Calculated properties

| Crystal | Symmetry | Case | Theory | Remark | Result |
|---|---|---|---|---|---|
| amorphous HfO2 with 6.7 OH per nm² | - | reaction O-H* + WCl5 → O-WCl4* + HCl, 1.19 nm² cell | optB88-vdW//r2SCAN+rVV10 | r2SCAN+rVV10 missed its lab check on barriers; a higher saddle may lie on the way; includes a rearrangement of the surface; one patch of a glass that a learned potential made; other bonds change too; the saddle may be that of another motion | activation energy Ea referenced to the adsorbed state 0.81 eV |
| gaseous Sr(NMe2)2 | - | - | PBE0-D3(BJ) | - | R(Sr-N), central atom-ligand 2.278 Å; central Sr atomic charge from intrinsic atomic orbitals 1.88 e; q(Sr) of the central atom from Bader analysis 1.56 e |
| gas-phase addition of HCl to MoO2Br2 to form MoO(OH)Br2Cl | - | - | ωB97X-D3(BJ) | - | q(Mo) (Hirshfeld, product) 0.82 e |
| alpha-quartz SiO2 | P3221 | Ge on Si's site next to interstitial H, charge 0, spin 1/2, about C1 symmetry, nucleus: O with 1 Si at 1.62 Å and 1 Ge at 1.80 Å, 1.8 Å from the atom with the most spin | DD-PBE0 on HSE06 geometries | this charge is never the stable one | ¹⁷O A_iso -60.3 MHz; ¹⁷O anisotropic hfi parameter (A∥ − a)/2 -19.1 MHz; ¹⁷O CQ -5.42 MHz; Voronoi spin population of the atom 0.106 electrons |
| gaseous [Mo(OMe)5]2 | - | - | ωB97M-V//PBE0-D3(BJ) | spin-contaminated; a ground state's spin is unsure | ΔEST (ET − ES) 0.0 kJ mol⁻¹ |
| amorphous In-Zn oxide (In:Zn = 2:1) | - | In atom (with a share of the trapped electrons; neighbours O at 2.20, 2.21, 2.26 and 2.32 Å; nearest metal In at 3.08 Å; 5.86 Å from the defect) at interstitial H (charge -1; as a hydroxyl; nearest metals Zn at 2.6 Å, In at 2.7 Å, In at 2.8 Å, Zn at 2.9 Å and In at 3.1 Å) | HSE06 ΔSCF on r2SCAN geometries | not checked against measurements; a learned potential made the glass; it may ionize in a larger cell; metals trap two of the electrons, and in HSE06 such forms are almost never as stable as charge +1; without the cell's charged background, about 0.2 eV higher per unit of positive charge | ΔBE(In 3d) relative to the In mean in the defect-free film -0.26 eV |
| substitutional Mo on one Sc site 2.6 Å below the Sc-terminated ScSi(010) surface | - | axes c < a < b | r2SCAN+rVV10 on rescaled rev-vdW-DF2 geometries | the same calculation in rev-vdW-DF2 missed its lab check on pure metals; run without spin, though it may be magnetic; reference state: run without spin, though it may be magnetic | ΔE_seg (this site minus the equivalent site at 4.8 Å depth) 0.17 eV |
| Li–Cd pair (neutral atoms, isolated) | - | lowest electronic state found, spin-unrestricted | scalar-relativistic r2SCAN | - | ⟨S**2⟩ at r = 0.8 Å 0.76; ⟨S**2⟩ at r = 0.9 Å 0.76; ⟨S**2⟩ at r = 1 Å 0.76; ⟨S**2⟩ at r = 1.1 Å 0.76; ⟨S**2⟩ at r = 1.2 Å 0.76; ⟨S**2⟩ at r = 1.3 Å 0.76 |
| Si–N bond-breaking step in wet etching of silicon nitride by aqueous HF in the presence of H3O⁺ (SiF-NH at one corner of a Si4(NH)6 cage cluster, H at the others) | - | 3 further explicit waters, etchant at 1 mol/L, its parts already together, associative path | r2SCAN-D4/SMD//B3LYP-D4 | this method missed its lab check; in ωB97M-V/SMD it lies below a neighboring minimum, so is no barrier from that side | ΔG_TS2 relative to the free reactants (Si-N breaking, T = 25 °C) -82.8 kJ mol⁻¹ |
| SiOCN (amorphous, 11 at% H, model formula Si40O40N18C10H14) | - | one triplet O2 molecule, at one cell's bottleneck, in a ring of 11 Si, 1 C, 3 N and 7 O atoms, centred 2.2 Å from the nearest atom of the undisturbed glass, closest contact O to H 2.36 Å | transition-state theory on r2SCAN+rVV10 | not checked against measurements; the glass is a bond-switching model; the search can miss sites where the gas takes an electron or reacts; uncertain by an order of magnitude or more; a real film may be far more permeable | log₁₀[P/(mol m⁻¹ s⁻¹ Pa⁻¹)] (that cell, dilute gas, 25 °C) -15.5; log₁₀[P/(mol m⁻¹ s⁻¹ Pa⁻¹)] (that cell, dilute gas, 200 °C) -15.2; log₁₀[P/(mol m⁻¹ s⁻¹ Pa⁻¹)] (that cell, dilute gas, 400 °C) -15.0 |
| the gas-phase dissociation RhCp(CO)(PMe3) → RhCp(PMe3) + CO | - | - | r2SCAN-D4//ωB97X-D3(BJ) | not checked against measurements; a ground state's spin is unsure | bond strength (BDE, 0 K) 2.82 eV |
| interstitial tungsten atom inside an isolated WSe2 monolayer (2H polytype) with both in-plane lattice constants expanded by 4% | - | - | DFT-HSE06 | - | favored charge state with the Fermi energy at the gap centre 0.00 e; upper limit of the stable charge-state range 1 e; most negative stable charge state 0.00 e |
| nitrided SiO2/4H-SiC (polar faces) | - | Si atom (bonded to 4 O at 1.60 to 1.63 Å; 4.9 Å into the amorphous SiO2 from the interface at the Si face (0001) of 4H-SiC) in a stack | r2SCAN ΔSCF on HSE06 geometries | atoms' shifts narrowly missed their lab check; one small model of the interface; the frozen core made Si's shifts 12% too large in test molecules; includes this model's interface dipole | Si 2p CLS vs. mean BE inside 4H-SiC 2.64 eV |
| gaseous SnMe3(SiH3) | - | - | PBE0-D3(BJ) | - | R(Sn-C), central atom-ligand 2.150 Å; R(Sn-Si), central atom-ligand 2.573 Å; central Sn atomic charge from intrinsic atomic orbitals 0.94 e; q(Sn) of the central atom from Bader analysis 1.28 e |
| GaF3 (bulk) | R-3c | etch reaction GaF3(s) + 2 CH4(g) → GaF(CH3)2(g) + 2 HF(g) | RPBE//r2SCAN+rVV10 | only r2SCAN+rVV10 has a lab check's verdict | ΔE_rxn per atom removed (overall reaction) 2.65 eV |
| AlN (wurtzite), La content 33.3% of cation sites | - | (0001) film at +1% biaxial strain, one quasi-random Al32La16N48 cell | r2SCAN+rVV10 | this method missed its lab check | εxx^∞ (x ⊥ c) 6.02; high-frequency dielectric constant parallel to the c axis 5.97 |
| gaseous Ir(O2CH)2 | - | name: bis(formato)iridium | CCSD(T)//ωB97X-D3(BJ) | not checked against measurements | first vertical ionization energy 8.85 eV; IE_ad 8.77 eV; electron affinity (vertical) 1.49 eV |
| clean Ru(0001) | - | TiCl4 adsorbed on a full inhibitor layer of aniline (bound by aniline → C6H6N* + ½ H2; 1.9 per nm²), less one molecule per cell,, 1.57 nm² cell | r2SCAN+rVV10 | not checked against measurements | molecular E_ads, negative for exothermic adsorption -3.43 eV |
| amorphous Ga2O3 | - | Ga atom (bonded to 5 O; 3.96 Å from the defect) at an O vacancy (charge 0; the missing O was bonded to 3 Ga; nearest metals Ga at 1.4 Å, Ga at 1.5 Å, Ga at 2.3 Å, Ga at 3.2 Å and Ga at 3.6 Å) | LAK on r2SCAN geometries | such values missed their lab check; a learned potential made the glass | ⁷¹Ga quadrupolar coupling constant C_Q 26.2 MHz |
| nitrided SiO2/Si(001) | - | Si atom (bonded to 3 O at 1.60 to 1.63 Å and 1 Se at 2.22 Å; bonded to the added Se; 2.2 Å into the amorphous SiO2 from the interface) at an N dangling bond (backed by two Si) with Se in place of the N (charge 0; 2.1 Å into the amorphous SiO2 from the interface) in a stack | PBEsol ΔSCF on HSE06 geometries | atoms' shifts narrowly missed their lab check; one small model of the interface; the frozen core made Si's shifts 12% too large in test molecules | Si 2p binding energy shift with respect to the same atom without the defect -0.07 eV; Si 2p ΔBE, initial-state part (with defect minus without, same atom) 0.28 eV; Si 2p chemical shift due to final-state effects, relative to the same atom in the defect-free system -0.35 eV |
| amorphous phase of In-Ga-Zn-O with 1:2:1 cation stoichiometry | - | O atom (neighbours Ga at 1.92 Å (which has 5 O), In at 2.15 Å (4 O), In at 2.21 Å (5 O), In at 2.38 Å (6 O); 3.55 Å from the defect) at an O vacancy holding one H (charge 0; as H on metal; the missing O was bonded to 1 In and 2 Zn; nearest metals Zn at 1.8 Å, Zn at 1.8 Å, In at 2.6 Å, Ga at 3.3 Å and Ga at 3.7 Å) | DFT-r2SCAN | not checked against measurements; a learned potential made the glass; this form is never the stable one in HSE06 | ¹⁷O isotropic hyperfine coupling constant -65.0 MHz; principal ¹⁷O hyperfine coupling constant of smallest magnitude -48.0 MHz; ¹⁷O hyperfine coupling Ayy (intermediate-magnitude principal value) -48.0 MHz; largest-magnitude principal component of the oxygen-17 hyperfine interaction -98.0 MHz |
| the 180° domain wall on (010) in polar orthorhombic (Pca21) Hf0.625Zr0.375O2 | - | with the tetragonal pattern kept and the polar layers in register, one random arrangement of 216 sites | r2SCAN+rVV10 | - | unit-cell edge a of a single domain 5.246 Å; lattice constant b (of a single domain) 5.034 Å; single-domain lattice parameter c 5.058 Å |
| titanium silicide (TiSi2) | Cmcm | off-center O on Ti's site | r2SCAN + defect scattering theory | not checked against measurements | average residual resistivity per at.% over crystal directions, dilute limit 121 μΩ cm per at.%; a-axis residual resistivity per atomic percent in the dilute limit 86.1 μΩ cm per at.%; b-axis residual resistivity per atomic percent in the dilute limit 209 μΩ cm per at.%; Δρ0,c per at.% in the dilute limit 69.0 μΩ cm per at.% |
| bare a-InGaZnO4 surface | - | surface In atom (bonded to 4 O, and to F of the adsorbate; 1.2 Å below the adsorbate-free surface's top heavy atom) beside reacted ClF3 (split into ClF2 (on In and O) and F (on Zn)), coverage 0.86 per nm² | r2SCAN ΔSCF on r2SCAN+rVV10 geometries | its lab check passed, but had no case like this; one small patch, and a learned potential made the glass; its calibration, in a metal, may not carry over; other products may be lower | indium 3d5/2 ionisation energy referred to the adsorbate-free surface's vacuum level after calibration against a single measured line 451.15 eV |